Pd5AuAl3 (P63/mcm)
functional: DFT (r2SCAN)
cell volume per atom: 14.8 Å^3/atom

monoclinic TiHfSc$_2$N$_4$ (P2/m, monoclinic)
functional: DFT (r2SCAN)
ħω_p: 5.53 eV
root-mean-square Fermi velocity: 6.70 ×10⁵ m/s
ρλ: 11.3 ×10⁻¹⁶ Ω m²
lowest plasma frequency ω$_p$: 5.36 eV
plasma frequency along the direction where it is highest: 5.70 eV
electrical resistivity times electron mean free path (ρ·λ) for transport along the best axis: 10.7 ×10⁻¹⁶ Ω m²

Ba4ZnNb3O12 (Im-3m)
functional: DFT (r2SCAN)
Ba 5p electron count per atom (filled states): 5.9
band center ε_5p − E$_F$ of occupied Ba states: -13.59 eV
Zn 3d electron count per atom (filled states): 9.9
band center ε_3d − E$_F$ of occupied Zn states: -7.00 eV
Nb 4d electron count per atom (filled states): 2.7
band center ε_4d − E$_F$ of occupied Nb states: -6.25 eV

hexagonal Bi$_3$Nd$_5$ (P6$_3$/mcm, hexagonal)
functional: r2SCAN+rVV10
ρλ figure of merit along the worst transport axis: 40.1 ×10⁻¹⁶ Ω m²

tetragonal Al$_3$Ga$_4$ZnSr$_2$ (P-4m2, tetragonal)
functional: DFT (r2SCAN)
V$_{zz}$(Sr): 1.98 ×10²¹ V/m²
asymmetry parameter of the electric field gradient at Sr: 0.28
magnitude of e²qQ/h at the Sr site: 14.6 MHz
Sr NQR frequency ν$_{NQR}$ (highest line): 2.42 MHz
V$_{zz}$(Zn): -2.97 ×10²¹ V/m²
asymmetry parameter of the electric field gradient at Zn: 0.00

orthorhombic VCuAgO$_4$ (Pnma, orthorhombic)
functional: r2SCAN+U
mean Bader atomic volume of silver: 17.0 Å^3
mean Bader atomic volume of copper: 9.7 Å^3
mean Bader atomic volume of vanadium: 7.1 Å^3
mean Bader atomic volume of oxygen: 12.5 Å^3

monoclinic LaAgKCl$_5$ (C2/c, monoclinic)
functional: hybrid DFT (HSE06)
calculated bandgap energy: 5.04 eV

monoclinic ordered SrIn$_{0.5}$Ga$_{1.5}$ (Cm, monoclinic)
functional: DFT (r2SCAN)
optical dielectric constant (real part, 633 nm): 10
ε$_2$ at 633 nm: 28

tetragonal CuPd$_6$Rh (P4/mmm, tetragonal)
functional: DFT (r2SCAN)
mean Bader atomic volume of rhodium: 14.7 Å^3
mean Bader atomic volume of palladium: 15.0 Å^3
mean Bader atomic volume of copper: 11.3 Å^3

orthorhombic Al$_3$Mo (Immm, orthorhombic)
functional: DFT (r2SCAN)
ρλ figure of merit along the worst transport axis: 28.6 ×10⁻¹⁶ Ω m²

rhombohedral Ir$_6$Ta$_7$ (R-3m, rhombohedral)
functional: DFT (r2SCAN)
R at λ = 450 nm: 55 %
R at λ = 550 nm: 55 %
R at λ = 633 nm: 54 %
R at λ = 650 nm: 54 %

RbK2PdF6 (P21/c)
functional: DFT (r2SCAN)
E$_{hull}$: 31 meV per atom
cohesive energy per atom: 3.63 eV/atom
mass density: 3.52 g cm⁻³